{"formula": "Cu1 O1 Tl1", "sg": "C2/c", "case": "temperature: 300", "xc": "Boltzmann equation in PET-MAD, on a structure that the potential relaxed and DFT didn't", "average lattice thermal conductivity at 300 K from the Boltzmann transport equation with a machine-learned potential [W/(m·K)]": 0.58, "MLIP-BTE lattice thermal conductivity κL in the best-conducting direction at 300 K [W/(m·K)]": 0.89, "smallest principal value of the MLIP-based BTE lattice thermal conductivity tensor at 300 K [W/(m·K)]": 0.36, "κph anisotropy ratio (max/min, 300 K, MLFF + BTE)": 2.48, "average isotopically pure lattice thermal conductivity at 300 K (BTE, machine-learning potential) [W/(m·K)]": 0.58, "mean ratio of phonon linewidth to phonon frequency at 300 K from the Boltzmann equation with MLIP force constants [%]": 5.63}
{"formula": "NiAs-type MgTe (10-11) surface", "sg": "P63/mmc", "xc": "PBEsol", "surface energy per unit area [J/m2]": 0.48}
{"formula": "vacancy-ordered double perovskite Cs2TeBr6 (100) surface", "xc": "r2SCAN+rVV10", "surface energy per unit area [J/m2]": 0.26}
{"formula": "VWO5", "sg": "P-1", "xc": "r2SCAN+U", "formation energy from the elements [eV per atom]": -2.29}
{"formula": "F4 O5 Ta3", "sg": "P21", "xc": "r²SCAN", "root mean square Fermi velocity [10⁵ m/s]": 3.95, "ħω_p,a [eV]": 2.93, "plasma frequency along the b axis [eV]": 2.83, "intraband plasma frequency for c-axis polarisation [eV]": 2.55}
{"formula": "Bi3 Cd1 Li3 Mg2", "sg": "Imm2", "xc": "r2SCAN+rVV10 with the gap of HSE06, with independent particles", "Im(ñ) of the film at 365 nm": 2.15, "film refractive index at 365 nm": 4.10}
{"formula": "Ru4 Sn1 V2 Zn1 (112) surface", "sg": "P4/mmm", "xc": "r²SCAN", "surface energy per unit area [J/m2]": 2.31}
{"formula": "B1 Rh1", "sg": "F-43m", "xc": "HSE06+D3", "mean atomic volume [Å³ per atom]": 11.9}